tetragonal Tl₉SbTe₆ (#79), (1 3 0) slab / r2SCAN+rVV10 (remark: perhaps lowered by a distortion) / surface energy σ 0.3 J/m2
monoclinic CaMn₃(P₂O₇)₂ (#14), (1 0 0) slab / r2SCAN+U / surface energy σ 0.9 J/m2
orthorhombic SrNdCuS₃ (#62), (0 1 2) slab / DFT-r2SCAN / surface energy σ 0.7 J/m2
Mo2BeB (Amm2), (013) surface / DFT-r2SCAN / surface energy σ 3.5 J/m2
trigonal Zn₂Mn₂Nb₂O₉ (#165), (0001) slab / DFT-r2SCAN / surface energy σ 1.0 J/m2
rhombohedral Hf₄C₃P (#166), (011̄8) slab / DFT-r2SCAN / surface energy σ 1.5 J/m2
Ba3CuGa2 (C2/c), (130) surface / DFT-PBEsol / surface energy σ 0.5 J/m2
tetragonal Ta₂Ge (#140), (2 1 1) slab / DFT-r2SCAN / surface energy σ 2.2 J/m2
orthorhombic LaNi₂AsN (#63), (1 1 2) slab, no spin / DFT-r2SCAN / surface energy σ 0.9 J/m2
triclinic CuTiF₆ (#2), (0 1 0) slab / r2SCAN+rVV10 / surface energy σ 0.3 J/m2
cubic RhSbSe (#198), (2 1 0) slab / r2SCAN+rVV10 / surface energy σ 1.5 J/m2
CaIn2 (P63/mmc), (10-13) surface / r2SCAN+rVV10 / surface energy σ 1.0 J/m2
rhombohedral TaBe₃ (#166), (112̄6) slab / DFT (LDA) / surface energy σ 3.2 J/m2
monoclinic Hg₂ZnTe₃ (#9), (3 3 1̄) slab / DFT-r2SCAN / surface energy σ 0.2 J/m2
ZrAl2Ge (I4/mmm), (101) surface / DFT-r2SCAN / surface energy σ 1.3 J/m2
TiV4W (C2/m), (30-1) surface / DFT-r2SCAN / surface energy σ 2.7 J/m2
cubic Al₅Se₈ (#216), (1 0 0) slab / DFT-r2SCAN / surface energy σ 0.1 J/m2
triclinic Lu₁₇Al₆OsO₃₆ (#1), (1 1̄ 0) slab / DFT-r2SCAN (remark: may be polar) / surface energy σ 1.6 J/m2
hexagonal Sr₅Bi₃ (#193), (0001) slab / DFT-PBEsol / surface energy σ 0.5 J/m2
tetragonal AgHg₂InTe₄ (#82), (1 0 3) slab / r2SCAN+rVV10 / surface energy σ 0.4 J/m2
orthorhombic YPt₂Si (#62), (1 0 1) slab / DFT-r2SCAN / surface energy σ 1.4 J/m2
BiScO3 (R3c), (01-12) surface / DFT-r2SCAN / surface energy σ 0.8 J/m2
monoclinic Cu₇Ge₃ (#12), (1 0 0) slab / DFT-r2SCAN / surface energy σ 0.9 J/m2
tetragonal K₂TeO₄ (#139), (0 0 1) slab / DFT-r2SCAN / surface energy σ 0.2 J/m2
Co3GaSnS2 (R-3m), (01-15) surface, no spin / r2SCAN+rVV10 / surface energy σ 1.2 J/m2
orthorhombic Sc₃TaN₄ (#65), (0 1 0) slab / r2SCAN+rVV10 / surface energy σ 1.8 J/m2
orthorhombic Sc₅Zr₅Ga₆ (#38), (1 1 0) slab / DFT-r2SCAN / surface energy σ 1.6 J/m2
hexagonal Zr₅Ge₄ (#193), (101̄0) slab / DFT-r2SCAN / surface energy σ 1.7 J/m2
Sc3Cu3Sb4 (I-43d), (211) surface / DFT-r2SCAN (remark: may be polar) / surface energy σ 1.0 J/m2
NiAs-type AlAs (#194), (213̄0) slab / r2SCAN+rVV10 / surface energy σ 0.8 J/m2
tetragonal Ag₂CuSnS₄ (#121), (2 1 1) slab / r2SCAN+rVV10 / surface energy σ 0.6 J/m2
tetragonal CuCrTeO₆ (#102), (1 0 0) slab / r2SCAN+U / surface energy σ 0.8 J/m2